Simulation summary

With MACE-MPA-0 (machine-learned potential), we obtain for InAl2GaBAs5 (space group Cm) (+1% biaxial strain in the (001) plane) a strain-induced change in total energy of 1.347 meV per atom and an average of the two in-plane principal stresses (tension taken as positive) of 0.950 GPa.
With GGA-PBEsol, we obtain for wurtzite indium arsenide (-4.5% biaxial (0001) strain at constant perpendicular cell length) a strain-induced change in total energy of 53.60 meV per atom and an average of the two in-plane principal stresses (tension taken as positive) of -7.417 GPa.
With r2SCAN+D3(BJ), we obtain for rhombohedral molybdenum disulfide (+3% [0001] uniaxial strain) a strain-induced change in total energy of 1.698 meV per atom and a uniaxial stress σ (positive in tension) of 1.158 GPa.
With r²SCAN, we obtain for In4As2PSb (space group I-4) (-1% biaxial strain in the (001) plane) a strain-induced change in total energy of 1.440 meV per atom and an average of the two in-plane principal stresses (tension taken as positive) of -0.796 GPa.
Calculations on AlRhF6 (space group R-3, no. 148) (-1.5% [1-100] uniaxial strain) with r²SCAN yield a strain-induced change in total energy of 0.568 meV per atom and a uniaxial stress σ (positive in tension) of -1.107 GPa.
With HISS, we obtain for PbSn5Se6 (space group C2/m, no. 12) (applied [001]–[010] shear of +3.6%) a strain-induced change in total energy of 2.938 meV per atom and a shear stress of 0.448 GPa.
With WC, we obtain for SiGe (space group P4322) (-1.2% uniaxial strain along [001]) a strain-induced change in total energy of 0.968 meV per atom and a uniaxial stress σ (positive in tension) of -1.197 GPa.
Calculations on TiAu4 (space group I4/m, no. 87) (+1.5% [100] uniaxial strain) with MACE-MPA-0 (machine-learned potential) yield a strain-induced change in total energy of 0.944 meV per atom and a uniaxial stress σ (positive in tension) of 1.159 GPa.
Calculations on L12 TiPd3 (space group Pm-3m) (-3% uniaxial strain along [111]) with LAK yield a strain-induced change in total energy of 12.08 meV per atom and a uniaxial stress σ (positive in tension) of -8.200 GPa.
With LAK, we obtain for Ba2ZrTiN4 (space group P4mm, no. 99) (under biaxial strain of -1.2% in the (001) plane) a strain-induced change in total energy of 3.270 meV per atom and an average of the two in-plane principal stresses (tension taken as positive) of -2.486 GPa.
Calculations on RbNbSe3 (space group Cmc21, no. 36) (under biaxial strain of +2% in the (001) plane) with SOGGA11 (remark: doubtful: it relaxed to a cell whose proportions differ from the given one's by over 8%) yield a strain-induced change in total energy of 1.744 meV per atom and an average of the two in-plane principal stresses (tension taken as positive) of 0.532 GPa.
Calculations on TaNbGe (space group Fmmm, no. 69) (+2% strain along [001], no Poisson relaxation) with SevenNet-0 (machine-learned potential) yield a strain-induced change in total energy of 4.499 meV per atom and a uniaxial stress σ (positive in tension) of 4.087 GPa.
Calculations on half-Heusler titanium cobalt antimonide (under biaxial strain of -0.75% in the (001) plane) with PET-MAD-S 1.6 (machine-learned potential) yield a strain-induced change in total energy of 1.967 meV per atom and an average of the two in-plane principal stresses (tension taken as positive) of -2.491 GPa.
With MS-PBEl, we obtain for YTeH (space group P-6m2) (-2.4% uniaxial strain along [0001]) a strain-induced change in total energy of 4.777 meV per atom and a uniaxial stress σ (positive in tension) of -3.135 GPa.
Calculations on InSbSeTe2 (space group C2/m, no. 12) (+1% [010] uniaxial strain) with rVV10 yield a strain-induced change in total energy of 0.459 meV per atom and a uniaxial stress σ (positive in tension) of 0.465 GPa.
Calculations on BeNaAgSiSe4 (space group I-4) (-0.8% uniaxial strain along [110]) with r²SCAN yield a strain-induced change in total energy of 0.117 meV per atom and a uniaxial stress σ (positive in tension) of -0.207 GPa.
Calculations on In3Ga2P4Sb (space group R3m, no. 160) (under biaxial strain of -0.8% in the (0001) plane) with r2SCAN+D4 yield a strain-induced change in total energy of 1.418 meV per atom and an average of the two in-plane principal stresses (tension taken as positive) of -1.153 GPa.
Calculations on silver(III) oxide (space group Fdd2, no. 43) (+3% [001] uniaxial strain) with AM05 yield a strain-induced change in total energy of 0.795 meV per atom and a uniaxial stress σ (positive in tension) of 0.890 GPa.
With PET-OMAD-S (machine-learned potential), we obtain for Ta4Au (space group I4/m, no. 87) (under biaxial strain of +2% in the (110) plane) a strain-induced change in total energy of 9.415 meV per atom and an average of the two in-plane principal stresses (tension taken as positive) of 4.215 GPa.
With PET-OMat-S (machine-learned potential), we obtain for WNi6Zn (space group P4/mmm, no. 123) (under biaxial strain of +2% in the (001) plane) a strain-induced change in total energy of 6.764 meV per atom and an average of the two in-plane principal stresses (tension taken as positive) of 4.416 GPa.
Calculations on Zn2TeSe (space group Cm, no. 8) (under biaxial strain of +1.6% in the (001) plane) with MACE-MPA-0 (machine-learned potential) yield a strain-induced change in total energy of 1.342 meV per atom and an average of the two in-plane principal stresses (tension taken as positive) of 0.418 GPa.
Calculations on Zn2Sn2As3Sb (space group C2) (-2.4% biaxial strain in the (001) plane, other dimensions held) with PET-MAD-S 1.6 (machine-learned potential) yield a strain-induced change in total energy of 13.14 meV per atom and an average of the two in-plane principal stresses (tension taken as positive) of -3.454 GPa.
Calculations on Sc4Se3SCl4 (space group Fmm2, no. 42) (+2% biaxial (001) strain at constant perpendicular cell length) with r2SCAN+D3(BJ) yield a strain-induced change in total energy of 8.075 meV per atom and an average of the two in-plane principal stresses (tension taken as positive) of 2.550 GPa.
Calculations on RbAsS2 (space group Cc, no. 9) (under biaxial strain of +2% in the (010) plane) with GGA-PBEsol yield a strain-induced change in total energy of 2.635 meV per atom and an average of the two in-plane principal stresses (tension taken as positive) of 0.635 GPa.
With GGA-PBEsol, we obtain for NiAs-type magnesium telluride (space group P63/mmc, no. 194) (under biaxial strain of +0.5% in the (0001) plane) a strain-induced change in total energy of 0.408 meV per atom and an average of the two in-plane principal stresses (tension taken as positive) of 0.504 GPa.
With DFT-LDA, we obtain for MgLi2SiTe4 (space group I-42m) (+1% uniaxial strain along [100]) a strain-induced change in total energy of 0.185 meV per atom and a uniaxial stress σ (positive in tension) of 0.216 GPa.
Calculations on MgHgTe2 (space group P-4m2, no. 115) (under biaxial strain of -1% in the (001) plane) with vdW-DF3-opt1 yield a strain-induced change in total energy of 0.771 meV per atom and an average of the two in-plane principal stresses (tension taken as positive) of -0.362 GPa.
Calculations on LaBi2O4Br (space group P4/mmm, no. 123) (+1.6% strain along [100], no Poisson relaxation) with r2SCAN+D3(BJ)-ATM yield a strain-induced change in total energy of 2.320 meV per atom and a uniaxial stress σ (positive in tension) of 2.511 GPa.
Calculations on half-Heusler ScPdSb (+1.5% biaxial (001) strain at constant perpendicular cell length) with PET-OMat-S (machine-learned potential) yield a strain-induced change in total energy of 6.550 meV per atom and an average of the two in-plane principal stresses (tension taken as positive) of 3.030 GPa.
Calculations on δ-Pd2Al3 (under biaxial strain of +2% in the (11-20) plane) with EAM (force field) yield a strain-induced change in total energy of -8.270 meV per atom and an average of the two in-plane principal stresses (tension taken as positive) of -2.312 GPa.
Calculations on Y6WO12 (space group R-3, no. 148) (-2.4% [0001] uniaxial strain) with PET-MAD-S 1.6 (machine-learned potential) yield a strain-induced change in total energy of 5.643 meV per atom and a uniaxial stress σ (positive in tension) of -5.651 GPa.
With HSE, we obtain for zinc aluminum selenide (space group P-42m, no. 111) (+1.5% strain along [110], no Poisson relaxation) a strain-induced change in total energy of 1.865 meV per atom and a uniaxial stress σ (positive in tension) of 1.691 GPa.